Ba3BO7P (P63mc) by r2SCAN meta-GGA → highest polar longitudinal frequency 1256 cm-1
SrAs2O6 (P63/mcm) by r2SCAN meta-GGA → highest polar longitudinal frequency 780 cm-1
AgBa2TeO6 (I4/m) by r2SCAN and HSE06 → highest polar longitudinal frequency 683 cm-1
Y6BaSi3B6O24F2 (P3m1) by r2SCAN meta-GGA → highest polar longitudinal frequency 1240 cm-1
Fe2Ba3Ge4O14 (C2) by r2SCAN+U and HSE06 → highest polar longitudinal frequency 857 cm-1
Y4MgCr3O12 (P-1) by PBEsol+U → highest polar longitudinal frequency 685 cm-1
V4SrBaN8 (P-31m) by r2SCAN meta-GGA → highest polar longitudinal frequency 1035 cm-1
Ca3BO3P (P63/mmc) by r2SCAN meta-GGA → highest polar longitudinal frequency 1353 cm-1
SmCsO2 (P63/mmc) by r2SCAN meta-GGA → highest polar longitudinal frequency 462 cm-1
2H-WS2 (P63/mmc) by r2SCAN and r2SCAN+rVV10 → highest polar longitudinal frequency 438 cm-1
Ag5PS4Cl2 (Amm2) by r2SCAN meta-GGA → highest polar longitudinal frequency 525 cm-1
Sc2Zn2O5 (R3m) by r2SCAN meta-GGA → highest polar longitudinal frequency 779 cm-1
yttrium zirconate (C2/m) by r2SCAN meta-GGA → highest polar longitudinal frequency 910 cm-1
LuCuW2O8 (P2/c) by r2SCAN meta-GGA → highest polar longitudinal frequency 884 cm-1
protactinium tetrabromide (I41/amd) by r2SCAN+rVV10 and HSE06 (remark: has imaginary modes) → highest polar longitudinal frequency 213 cm-1
LaMnN2 (Pmmn) by r2SCAN and PBEsol+U → highest polar longitudinal frequency 679 cm-1
HfBa4O6 (R-3c) by r2SCAN meta-GGA → highest polar longitudinal frequency 506 cm-1
Ga2BaSe2S2 (Cccm) by r2SCAN and r2SCAN+rVV10 → highest polar longitudinal frequency 366 cm-1
Sr2Zn2O2TeSe (P3m1) by r2SCAN meta-GGA → highest polar longitudinal frequency 594 cm-1
high-temperature WLa2O6 by r2SCAN meta-GGA → highest polar longitudinal frequency 913 cm-1
Al4GeS7 (Pmn21) by r2SCAN meta-GGA → highest polar longitudinal frequency 553 cm-1
Be4Na10Si4O17 (P-43m) by r2SCAN meta-GGA → highest polar longitudinal frequency 1060 cm-1
V4O13As2 (P1) by r2SCAN and HSE06 → highest polar longitudinal frequency 960 cm-1
zinc diphosphide (Pna21) by r2SCAN meta-GGA → highest polar longitudinal frequency 474 cm-1
CuNdOTe (P4/nmm) by r2SCAN meta-GGA → highest polar longitudinal frequency 523 cm-1
germanium telluride (Pnma) by r2SCAN and r2SCAN+rVV10 → highest polar longitudinal frequency 185 cm-1
beta-tellurium dioxide (Pbca) by r2SCAN and r2SCAN+rVV10 → highest polar longitudinal frequency 720 cm-1
Sr2CuO2F2 (I4/mmm) by PBEsol+U → highest polar longitudinal frequency 541 cm-1
orthorhombic barium metasilicate by r2SCAN meta-GGA → highest polar longitudinal frequency 1080 cm-1
K6Si2O7 (P21/c) by r2SCAN meta-GGA → highest polar longitudinal frequency 998 cm-1
Ruddlesden-Popper Fe2Sr3O6 by PBEsol+U → highest polar longitudinal frequency 674 cm-1
Ga2In6PtO8 (Fm-3m) by r2SCAN meta-GGA → highest polar longitudinal frequency 567 cm-1